Computed values

When Fe₄SeTe₃ (P4mm) is calculated with PBE+D3(BJ), the length of lattice vector a is 3.575 Å, the lattice constant c is 12.25 Å, the ρ is 7.265 g/cm³, the mean NN distance is 2.491 Å, the minimum distance from Fe to its nearest neighbors is 2.392 Å and the maximum distance from Fe to its first-shell neighbors is 2.568 Å.